Simulation summary

| Formula | Symmetry | Case | Theory | Remark | Result |
|---|---|---|---|---|---|
| BLaNPt(100) | P4/nmm | 3.8 Å thick | PBEsol | - | surface energy 1.54 J/m² |
| Mg3SSe2SnTe | Cm | - | OFR2 | - | mean electron effective mass 0.35 electron masses |
| LaRhSn2 | Cmcm | - | HSE06 | - | density of states within about 0.2 eV of the Fermi level 0.365 states/eV per atom |
| NiAl2O4 | I41/amd | Li substituting for Ni, 1 in 4 | PBEsol | - | lattice constant a 5.681 Å; lattice constant c 8.059 Å; mean distance from the doped site to its 4 nearest neighbours 1.941 Å; change in volume per atom -0.974 % |
| C2N3Nb5Ta5 | P3m1 | Ge substitutional on C (site 1 of 2), x_Ge = 16.7% | HSE06 | - | density of states within about 0.4 eV of the Fermi level 0.321 states/eV per atom |
| S6Se4Sn4Ta | P3m1 | P substitutional on S (site 6 of 6), substitution level 1/18 | r²SCAN+D3(BJ) | - | lattice constant a 3.672 Å; lattice constant c 29.96 Å; mean distance from the doped site to its 3 nearest neighbours 2.559 Å; change in volume per atom -0.744 % |
| SrCaF2 | R-3m | (10-10) surface, 11.8 Å film | HSE06 | - | calculated band gap 0.00 eV |
| CuLaO3(100) | P2_1/c | 12.8 Å thick | vdW-DF3-opt2 | - | ionization potential 4.66 eV |
| F6RaSr2(100) | I4/mmm | 8.4 Å thick | PET-MAD-S 1.6+D3(BJ) (machine-learned potential) | - | surface energy 0.65 J/m² |
| BaCo2Ga9 | P6/mmm | neutral Xe interstitial, 24-atom cell | PBEsol | - | density of states within about 0.4 eV of the Fermi level 0.328 states/eV per atom |
| Hf2S7SeSn2 | Pm | neutral Se antisite on the Sn site (next to 6 S), pure-element reservoirs, 24-atom supercell | MACE-MPA-0 (machine-learned potential) | doubtful: it includes the strain energy of another functional's geometry | formation energy 2.22 eV |
| KAgInCl6 | C2 | (100) surface, 6.9 Å film | r²SCAN | - | density of states within about 0.2 eV of the Fermi level 0.608 states/eV per atom |
| BaMnF4 | Cmc21 | (010) surface, 15.1 Å film | r²SCAN | not the ground state | net magnetic moment 0.83 μB per atom |
| Cu6NiPt5 | Immm | neutral Ni antisite on the Pt site (site 1 of 3), pure-element reservoirs, 36-atom supercell | r²SCAN | - | formation energy 0.39 eV |
| CoGa5Rh4(110) | P4/mmm | 4.2 Å thick | PBEsol | - | calculated band gap 0.00 eV |
| aluminium diboride (AlB2) | P6/mmm | (10-11) slab, 18.3 Å thick | LDA | - | density of states within about 0.2 eV of the Fermi level 0.098 states/eV per atom |
| zirconium(IV) sulfide (ZrS2) | - | 2D slab | LDA | - | electron affinity 5.57 eV |
| Hf6NS | P-31c | neutral vacant S site, 32-atom supercell | PBEsol | - | density of states within about 0.4 eV of the Fermi level 0.599 states/eV per atom |
| tantalum triselenide (TaSe3) | P2_1/m | 2D slab, 2 ML | r²SCAN+D3(BJ) | - | mean distance to the nearest neighbour 2.626 Å; height between the outermost atoms 15.12 Å; mean spacing of the layers 8.185 Å |
| Pt2Se8SnTi | P-1 | Nb substitutional on Pt, substitution level 1/4 | LDA | doubtful: it includes the strain energy of another functional's geometry | substitution energy -0.32 eV |
| In2Al3As5 | Cm | (010) surface, 8.3 Å film | r²SCAN+rVV10 | - | electron affinity 4.01 eV |
| Ge3O8Ti | Pmmm | Ga substitutional on Ge (site 2 of 3), substitution level 1/9 | r²SCAN | - | lattice constant a 2.891 Å; lattice constant b 6.312 Å; lattice constant c 6.367 Å; mean distance from the doped site to its 6 nearest neighbours 1.963 Å; change in volume per atom 0.786 % |
| Mg2VO4 | Fd-3m | Ta substituting for Mg, 1 in 8 | PBEsol | - | lattice constant a 8.417 Å; mean distance from the doped site to its 6 nearest neighbours 2.005 Å; change in volume per atom 3.273 % |
| LaNaSe2 | R-3m | - | MACE-MPA-0 (machine-learned potential) | - | volume 29.3 Å³ per atom |